According to r²SCAN+rVV10, tetrakis(tert-butoxo)hafnium adsorbed on bare NiAl(110) (0.92 nm² cell) (remark: crowded by its periodic images) has a change in the cell's dipole moment on adsorption (positive if its positive end points outward) of 0.82 e Å, a change in work function on adsorption of -1.61 eV, a zero-point correction to the adsorption energy of 0.13 eV and a harmonic entropy of adsorption (250 °C, 1 bar) of -313 J/(mol K). According to transition-state theory on optB88-vdW//r²SCAN+rVV10, the reaction Ru(tmm)(CO)3 → Ru(tmm)(CO)2* + CO* (Ru(tmm)(CO)3 = tricarbonyl(trimethylenemethane)ruthenium) at a full inhibitor layer of 1-octanethiol (bound by OctSH → C8H17S* + ½ H2; 5.6 per nm²), less one molecule per cell, on clean (100)-oriented TiN surface (10 Pa gas pressure, 1.78 nm² cell) (remark: not checked against measurements; a higher saddle may lie on the way; from a constrained structure, not a true saddle; the reference layer relaxed to a lower form; with estimated vibrations) has a log10 of the reverse rate constant in s⁻¹ (250 °C) of 5.1.